Calculated properties

cobalt sulfide (Co3S8) (space group R-3) by r2SCAN → bulk modulus 101 GPa
holmium gallium sulfide (Ho4GaS3) (space group Pm-3m) by r2SCAN → bulk modulus 91 GPa